Calculated properties

1. low-cristobalite SiO2(101) (single-silanol coverage: 4.9 nm⁻²), band of the torsion of OH bonded to Si (one mode per cell) at the reacting site before the step O-Hf(OMe)3* + H2S → O-Hf(OMe)2(SH)* + MeOH (earlier: Hf(OMe)4 monomer binds at O-H and loses OMe as MeOH), cell covering 1.6 square nanometres: PBEsol (remark: not checked against measurements; rough, from few k-points) in-plane infrared intensity Ix + Iy per cell 24 km/mol